crystal, symmetry, functional, volume [Å³/atom]
Ca1 O6 V4, Cmcm, r2SCAN meta-GGA, 10